Zn4SSeTe2 in P-42m by r2SCAN => theoretical E_gap 1.49 eV
monoclinic InPS2Te2 in C2, no. 5 by PET-OMAD-S+D3(BJ) (machine-learned potential) (remark: doubtful: it relaxed to a cell whose proportions differ from the given one's by over 8%) => atomic volume 26.7 Å³/atom